First-principles data

CCSD(T)//ωB97X-D3(BJ) gives the gas-phase dissociative electron attachment e⁻ + Ge(NMe2)2 → Ge(NMe2)⁻ + NMe2 (remark: not checked against measurements; a ground state's spin is unsure) a thermodynamic threshold (T = 0 K) of 2.65 eV.
hybrid DFT (HSE06) predicts that a defect pair of an aluminum substitutional on gallium and a lithium substitutional on gallium in β-Ga2O3 (charge +1, spin 3/2, on the Ga site with 4 O at a mean 1.84 Å and the Ga site with 6 O at a mean 2.00 Å, about C1 symmetry, nucleus: O with 1 Al at 1.94 Å, 1 Li at 1.94 Å and 1 Ga at 2.05 Å, with the most spin) (remark: the ground state is unsure) has a ¹⁷O Fermi contact term of -16.6 MHz, a ¹⁷O anisotropic hfi parameter (A∥ − a)/2 of -44.3 MHz, a quadrupolar coupling constant χ of oxygen-17 of -15.0 MHz, an electric field gradient asymmetry parameter of 0.19, a N↑ − N↓ in the atom's Voronoi cell of 0.913 electrons and an integrated s spin density inside the atomic PAW sphere of 0.013 electrons.
r²SCAN on HSE06 geometries predicts that a defect pair of an arsenic substitutional on nitrogen and a calcium substitutional on gallium in GaN (charge 0, spin 1/2, about C3v symmetry, nucleus: Ga with 3 N at 1.91 to 1.95 Å and 1 As at 2.28 Å, 2.28 Å from the atom with the most spin, mean of 3 alike) (remark: the isotropic part lacks core polarization; in a test radical the isotropic part was over 25% off the all-electron value) has an isotropic hf interaction constant a of ⁶⁹Ga of -48.7 MHz and an anisotropic part (A∥ − a_iso)/2 of the ⁶⁹Ga hyperfine interaction of 2.08 MHz.
PBEsol on r²SCAN geometries gives a platinum substitutional on rhodium in RhSi [Pnma, No. 62] (remark: not checked against measurements) a heat of solution of platinum (references: bulk Pt and bulk Rh) of 0.21 eV.
HISS predicts that an arsenic substitutional on oxygen in monoclinic ZrO2 [P2_1/c, No. 14] (at the O site with 3 Zr neighbors (average distance 2.09 Å), spin moment 1 μB in the +6 charge state and 0 μB in the +5 charge state, with the +5 charge state in a metastable structure) (remark: it has rearranged away from the named sites; one charge is never the lowest (negative U); an unsure charge correction; such values missed their lab check) has an energy released on relaxing charge state +6 from the equilibrium geometry of charge state +5 to its own of 1.45 eV, a S_HR in charge state +6, from the geometry of charge state +5 of 44, an energy of the effective phonon mode at charge +6, 1D configuration coordinate for the +6/+5 transition of 29 meV, an energy released on relaxing charge state +5 from the equilibrium geometry of charge state +6 to its own of 1.75 eV, a S_HR in charge state +5, from the geometry of charge state +6 of 51 and an energy of the effective phonon mode at charge +5, 1D configuration coordinate for the +6/+5 transition of 31 meV.
r²SCAN ΔSCF on r²SCAN+rVV10 geometries gives an N atom (in C4H12N2Sb; bonded to 2 C and Sb; one of 2 alike) of the adsorbed product of the step N-H* + Sb(NMe2)3 → N-Sb(NMe2)2* + HNMe2 on Si3N4(0001) (β phase, NH2: 6.0 nm⁻², NH: 6.0 nm⁻²) (coverage = 0.67/nm2) (remark: its lab check passed, but had no case like this; the product may have lower forms) a N 1s initial-state shift vs. the substrate line of 1.53 eV.
hybrid DFT (HSE06) predicts that a Si vacancy near the interface of nitrided SiO2 on the polar faces of 4H-SiC (0.6 Å into the 4H-SiC from interface 1, the Si face, (0001), of 4H-SiC against nitrided SiO2, at a site bonded to 3 C + 1 N) (remark: one site in one model; the defect moves or rebonds away from this site; this method missed its lab check) has a +1/0 trap level above the valence band edge of amorphous SiO2 of 4.38 eV, a trap depth below the conduction band of amorphous SiO2, +1/0 transition of 3.09 eV, a (0/-2) charge transition level above the VBM of 4H-SiC of 2.16 eV, an E_C − E(0/-2) for 4H-SiC of 0.98 eV, a 0/-2 trap level above the valence band edge of amorphous SiO2 of 4.71 eV and a trap depth below the conduction band of amorphous SiO2, 0/-2 transition of 2.76 eV.
optB86b-vdW predicts that a bilayer of GaSe-type Ga2SeTe (Se-Ga-Ga-Te from the bottom) on SnSe2 in AbC AccA stacking (sites labeled bottom to top, uppercase for anions and lowercase for cations, strained to the same lattice parameter) (remark: not checked against measurements; rough, as the gap is nearly or fully closed) has an out-of-plane potential difference (top minus bottom, in vacuum) of 489.3 mV, an interlayer shear mode frequency in the rigid-layer approximation of 14.0 cm⁻¹ and a rigid-layer LBM frequency of 25.5 cm⁻¹.
hybrid DFT (HSE06) predicts that a vanadium substitutional on hafnium in monoclinic HfO2 (charge -2, spin 3/2, about C1 symmetry, nucleus: O with 2 Hf at 1.96 to 2.06 Å and 1 V at 2.04 Å, 2.04 Å from the atom with the most spin) has a site-projected net spin of p character (PAW sphere) of -0.003 electrons.
r²SCAN+rVV10 gives the band of the O-H stretch of OH bonded to Ga and In (2 modes per cell) at the reacting site before the step O-H* + AlMe3 → O-AlMe2* + CH4 on amorphous InGaZnO4 with 6.9 OH/nm² (supercell cross-section 1.2 nm²) (remark: one small patch, and a learned potential made the glass) an average interatomic distance in the bonds that stretch of 0.963 Å and a bond-parallel Cartesian force constant k_∥ between the two bonded atoms of 49.3 eV/Å².
DFT-PBEsol gives a substitutional antimony dopant in Ni a local magnetic moment on the solute atom of 0.0 Bohr magnetons and a ΔM_tot (defective minus pristine cell) of -3.4 Bohr magnetons.
HSE06 on r²SCAN+rVV10 geometries gives orthorhombic antipolar ZrO2 (space group No. 61, Pbca) containing neodymium on 6.25% of its cation sites and charge-balancing oxygen vacancies on 1.56% of its O sites (epitaxially strained to the (001) plane of the polar phase at -2% biaxial strain, in its own lowest-energy orientation, single Zr30Nd2O63 SQS) (remark: not checked against measurements; 4f levels left out) a calculated electronic band gap (counting any defect levels) of 4.98 eV.
DFT (r2SCAN) predicts that a Zn atom (bonded to 5 O; 3.38 Å from the defect) at interstitial H (charge -1; as a hydroxyl; nearest metals Zn at 2.4 Å, In at 2.4 Å, Zn at 2.4 Å, In at 2.5 Å and Zn at 2.9 Å) in a-In–Ga–Zn–O with cation ratio In:Ga:Zn = 5:1:6 (remark: not checked against measurements; a learned potential made the glass; the structure isn't a minimum in HSE06; it may ionize in a larger cell; metals trap two of the electrons, and in HSE06 such forms are almost never as stable as charge +1; without the cell's charged background, about 0.2 eV higher per unit of positive charge; with the core hole its sign may differ) has an initial-state contribution to the Zn 1s binding energy shift from the average over Zn atoms in the defect-free film of 0.04 eV and an initial-state ΔBE(Zn 1s) vs. the same atom without the defect of -0.03 eV.
r²SCAN+rVV10 gives the reaction Zn-O + CH3OH → Zn-OCH3 + H-O of one molecule with one Zn-O bond in amorphous Zn2SiO4 (at one 1.97 Å bond picked as typical, with the attacked Zn bonded to 4 O, and the leaving O to 1 Si and 2 Zn at angles of 117° and 130° to the bond, with the molecule beside it, before it reacts) (remark: a learned potential made the glass; other bonds change too) a distance of the departing oxygen atom from the attacked zinc atom of 1.96 Å, a distance between the attacked Zn and the O of the molecule of 2.12 Å, an interatomic distance between the reacting molecule's O and the migrating H of 1.02 Å and a leaving O–transferred H separation of 2.69 Å.
PBEsol on HSE06 geometries predicts that an O vacancy with 2 Al in place of Hf and Zr beside it (charge +2; 1.2 Å into the orthorhombic Hf0.5Zr0.5O2 from the interface; nearest its centre are O at 1.2 Å, Al at 1.7 Å and Al at 1.9 Å) in a stack of orthorhombic Hf0.5Zr0.5O2(100) on amorphous SiO2 (remark: atoms' shifts narrowly missed their lab check; one small model of the interface; the alloy is an ordered stand-in) has an initial-state O 1s BE with the defect minus that without it, for one atom 1.2 Å from the defect center of 0.67 eV, an initial-state O 1s BE with the defect minus that without it, for one atom 2.3 Å from the defect center of 0.15 eV, an initial-state O 1s BE with the defect minus that without it, for one atom 2.6 Å from the defect center of 0.10 eV, an initial-state O 1s BE with the defect minus that without it, for one atom 2.7 Å from the defect center of 0.26 eV, an initial-state O 1s BE with the defect minus that without it, for one atom 2.8 Å from the defect center of 0.18 eV and an initial-state O 1s BE with the defect minus that without it, for one atom 3.0 Å from the defect center of 0.25 eV.
r²SCAN+rVV10 predicts that the band of the antisymmetric Mo-O stretch of O bonded to Ir and Mo (one mode per cell) at the reacting site before the step MoO2Cl* → MoO2* + Cl* (earlier: MoO2Cl2 dissociates at its bond to Cl) on clean (111) surface of iridium (supercell cross-section 1.0 nm²) (remark: not checked against measurements) has an IR intensity per cell with the field normal to the surface of 0.0 km/mol.